Relaxed structures from a DFT study of In (I4/mmm); body-centred tetragonal structure, in shear on (011) along [100]

They can include metastable forms, forms that only their symmetry keeps from distorting, and reference structures, such as a clean host or a free molecule. Many lattices were held, and may come from another functional.

The crystal (In), relaxed in r2SCAN with its shear strain held at 1.4% and its other strains free:
{"group": "P-1", "cell": {"a": 3.227, "b": 3.228, "c": 3.381, "alpha": 118.24, "beta": 117.68, "gamma": 90.55}, "sites": [["In", "1a", 0, 0, 0]]}

The crystal (In), relaxed in r2SCAN with its shear strain held at 3.5% and its other strains free:
{"group": "P-1", "cell": {"a": 3.225, "b": 3.231, "c": 3.352, "alpha": 118.3, "beta": 116.55, "gamma": 91.21}, "sites": [["In", "1a", 0, 0, 0]]}

The crystal (In), relaxed in r2SCAN with its shear strain held at 10.5% and its other strains free:
{"group": "P-1", "cell": {"a": 3.082, "b": 3.215, "c": 3.229, "alpha": 61.3, "beta": 73.59, "gamma": 77.01}, "sites": [["In", "1a", 0, 0, 0]]}

The crystal (In), relaxed in r2SCAN with its shear strain held at 5.25% and its other strains free:
{"group": "P-1", "cell": {"a": 3.214, "b": 3.233, "c": 3.338, "alpha": 118.59, "beta": 115.33, "gamma": 91.64}, "sites": [["In", "1a", 0, 0, 0]]}

The crystal (In), relaxed in r2SCAN with its shear strain held at 8.75% and its other strains free:
{"group": "P-1", "cell": {"a": 3.087, "b": 3.218, "c": 3.238, "alpha": 61.21, "beta": 72.66, "gamma": 76.89}, "sites": [["In", "1a", 0, 0, 0]]}

The crystal (In), relaxed in r2SCAN with its shear strain held at 7.88% and its other strains free:
{"group": "P-1", "cell": {"a": 3.191, "b": 3.233, "c": 3.32, "alpha": 60.9, "beta": 64.56, "gamma": 87.95}, "sites": [["In", "1a", 0, 0, 0]]}

The crystal (In), relaxed in r2SCAN with its shear strain held at 8.32% and its other strains free:
{"group": "P-1", "cell": {"a": 3.088, "b": 3.219, "c": 3.239, "alpha": 61.22, "beta": 72.4, "gamma": 76.78}, "sites": [["In", "1a", 0, 0, 0]]}

The crystal (In), relaxed in r2SCAN with its shear strain held at 7.44% and its other strains free:
{"group": "P-1", "cell": {"a": 3.194, "b": 3.236, "c": 3.319, "alpha": 119.07, "beta": 113.54, "gamma": 91.89}, "sites": [["In", "1a", 0, 0, 0]]}

The crystal (In), relaxed in r2SCAN with its shear strain held at 7% and its other strains free:
{"group": "P-1", "cell": {"a": 3.197, "b": 3.237, "c": 3.319, "alpha": 118.94, "beta": 113.9, "gamma": 91.8}, "sites": [["In", "1a", 0, 0, 0]]}

The crystal (In), relaxed in r2SCAN with its shear strain held at 6.12% and its other strains free:
{"group": "P-1", "cell": {"a": 3.205, "b": 3.232, "c": 3.329, "alpha": 118.71, "beta": 114.61, "gamma": 91.72}, "sites": [["In", "1a", 0, 0, 0]]}

The crystal (In), relaxed in PBEsol with its shear strain held at 1.4% and its other strains free:
{"group": "P-1", "cell": {"a": 3.222, "b": 3.222, "c": 3.334, "alpha": 118.53, "beta": 118.18, "gamma": 90.7}, "sites": [["In", "1a", 0, 0, 0]]}

The crystal (In), relaxed in PBEsol with its shear strain held at 7% and its other strains free:
{"group": "P-1", "cell": {"a": 3.219, "b": 3.221, "c": 3.347, "alpha": 118.49, "beta": 118.71, "gamma": 90.16}, "sites": [["In", "1a", 0, 0, 0]]}

The crystal (In), relaxed in PBEsol with its shear strain held at 10.5% and its other strains free:
{"group": "P-1", "cell": {"a": 3.185, "b": 3.198, "c": 3.357, "alpha": 61.57, "beta": 61.79, "gamma": 89.1}, "sites": [["In", "1a", 0, 0, 0]]}

The crystal (In), relaxed in PBEsol with its shear strain held at 5.25% and its other strains free:
{"group": "P-1", "cell": {"a": 3.235, "b": 3.237, "c": 3.337, "alpha": 118.79, "beta": 118.8, "gamma": 90.28}, "sites": [["In", "1a", 0, 0, 0]]}

The crystal (In), relaxed in PBEsol with its shear strain held at 2.45% and its other strains free:
{"group": "P-1", "cell": {"a": 3.227, "b": 3.227, "c": 3.323, "alpha": 118.35, "beta": 117.92, "gamma": 91.4}, "sites": [["In", "1a", 0, 0, 0]]}

The crystal (In), relaxed in PBEsol with its shear strain held at 2.98% and its other strains free:
{"group": "P-1", "cell": {"a": 3.23, "b": 3.231, "c": 3.316, "alpha": 118.29, "beta": 117.8, "gamma": 91.73}, "sites": [["In", "1a", 0, 0, 0]]}

The crystal (In), relaxed in PBEsol with its shear strain held at 4.37% and its other strains free:
{"group": "P-1", "cell": {"a": 3.251, "b": 3.252, "c": 3.29, "alpha": 118.22, "beta": 117.69, "gamma": 92.63}, "sites": [["In", "1a", 0, 0, 0]]}

The crystal (In), relaxed in PBEsol with its shear strain held at 3.94% and its other strains free:
{"group": "P-1", "cell": {"a": 3.24, "b": 3.241, "c": 3.302, "alpha": 118.2, "beta": 117.64, "gamma": 92.36}, "sites": [["In", "1a", 0, 0, 0]]}

The crystal (In), relaxed in PBEsol with its shear strain held at 3.5% and its other strains free:
{"group": "P-1", "cell": {"a": 3.234, "b": 3.235, "c": 3.306, "alpha": 118.28, "beta": 117.64, "gamma": 91.97}, "sites": [["In", "1a", 0, 0, 0]]}

The crystal (In), relaxed in RPBE with its shear strain held at 1.4% and its other strains free:
{"group": "P-1", "cell": {"a": 3.422, "b": 3.43, "c": 3.438, "alpha": 119.75, "beta": 119.5, "gamma": 90.45}, "sites": [["In", "1a", 0, 0, 0]]}

The crystal (In), relaxed in RPBE with its shear strain held at 3.5% and its other strains free:
{"group": "P-1", "cell": {"a": 3.402, "b": 3.405, "c": 3.438, "alpha": 119.06, "beta": 118.88, "gamma": 91.16}, "sites": [["In", "1a", 0, 0, 0]]}

The crystal (In), relaxed in RPBE with its shear strain held at 7% and its other strains free:
{"group": "P-1", "cell": {"a": 3.356, "b": 3.37, "c": 3.466, "alpha": 118.95, "beta": 117.91, "gamma": 91.03}, "sites": [["In", "1a", 0, 0, 0]]}

The crystal (In), relaxed in RPBE with its shear strain held at 10.5% and its other strains free:
{"group": "P-1", "cell": {"a": 3.315, "b": 3.343, "c": 3.475, "alpha": 118.53, "beta": 116.71, "gamma": 91.59}, "sites": [["In", "1a", 0, 0, 0]]}

The crystal (In), relaxed in RPBE with its shear strain held at 14% and its other strains free:
{"group": "P-1", "cell": {"a": 3.291, "b": 3.332, "c": 3.462, "alpha": 118.53, "beta": 114.89, "gamma": 92.52}, "sites": [["In", "1a", 0, 0, 0]]}

The crystal (In), relaxed in RPBE with its shear strain held at 17.5% and its other strains free:
{"group": "P-1", "cell": {"a": 3.274, "b": 3.328, "c": 3.444, "alpha": 118.51, "beta": 112.93, "gamma": 93.8}, "sites": [["In", "1a", 0, 0, 0]]}

The crystal (In), relaxed in RPBE with its shear strain held at 24.5% and its other strains free:
{"group": "P-1", "cell": {"a": 3.355, "b": 3.356, "c": 3.357, "alpha": 112.23, "beta": 106.59, "gamma": 109.57}, "sites": [["In", "1a", 0, 0, 0]]}

The crystal (In), relaxed in RPBE with its shear strain held at 22.75% and its other strains free:
{"group": "P-1", "cell": {"a": 3.352, "b": 3.357, "c": 3.362, "alpha": 112.87, "beta": 105.33, "gamma": 110.16}, "sites": [["In", "1a", 0, 0, 0]]}

The crystal (In), relaxed in RPBE with its shear strain held at 21.88% and its other strains free:
{"group": "P-1", "cell": {"a": 3.356, "b": 3.357, "c": 3.358, "alpha": 111.08, "beta": 111.89, "gamma": 105.43}, "sites": [["In", "1a", 0, 0, 0]]}

The crystal (In), relaxed in RPBE with its shear strain held at 21.44% and its other strains free:
{"group": "P-1", "cell": {"a": 3.275, "b": 3.331, "c": 3.418, "alpha": 117.92, "beta": 110.7, "gamma": 96.89}, "sites": [["In", "1a", 0, 0, 0]]}

The crystal (In), relaxed in RPBE with its shear strain held at 21% and its other strains free:
{"group": "P-1", "cell": {"a": 3.265, "b": 3.329, "c": 3.424, "alpha": 118.32, "beta": 110.93, "gamma": 95.67}, "sites": [["In", "1a", 0, 0, 0]]}

The crystal (In), relaxed in RPBE with its shear strain held at 20.02% and its other strains free:
{"group": "P-1", "cell": {"a": 3.268, "b": 3.329, "c": 3.431, "alpha": 118.41, "beta": 111.49, "gamma": 95.14}, "sites": [["In", "1a", 0, 0, 0]]}
